Calculated properties

At the DFT-PBEsol level, the (110) surface of Mg2CeLa (Fm-3m) (5.4 Å film) shows a largest local magnetic moment (spin contribution) of 0.624 μ_B, an electronic density of states near the Fermi level (within about 0.2 eV) of 3.015 states/eV per atom and a spin polarization P close to the Fermi level of 49.92 %.

According to DFT-PBEsol, TaNbAsP (Imm2) has a lowest zone-center optical phonon frequency (negative if imaginary) of 157.8 cm^-1.

According to rVV10, a (110) slab of ScS (thickness ≈ 9 Å) has an electronic density of states near the Fermi level (within about 0.2 eV) of 0.758 states/eV per atom.

According to MACE-MPA-0 (machine-learned potential), a (100) slab of CoGa$_3$ (P4$_2$/mnm) (15.7 Å slab) has a surface energy of 1.39 J/m².

At the HSE06@PBE level, the V$_{O}$[0] defect (next to 2 Ge and 1 Si) in SnGe$_2$SiO$_8$ (C2/m) (supercell size: 36 atoms) shows a theoretical max. energy gap near E$_F$ of 2.992 eV and a theoretical gap between the highest occupied and lowest unoccupied levels of 2.992 eV.

According to BLYP, the V$_{N}$[0] defect (site 3 of 4) in YSc$_5$N$_6$ (P2/m) (pure-element reservoirs, 24-atom supercell) (remark: doubtful: it includes the strain energy of another functional's geometry) has a formation energy E$_f$ of 3.48 eV.

At the LAK level, the Ti$_{Nb}$[0] defect in TiNbSi$_4$ (Amm2) (pure-element reservoirs, 30-atom supercell) (remark: doubtful: it includes the strain energy of another functional's geometry) shows a formation energy E$_f$ of -0.36 eV.

At the DFT-PBE level, a (010) slab of InSbTe$_3$ (Cc) (12.2 Å slab) shows an ionization energy of 5.09 eV.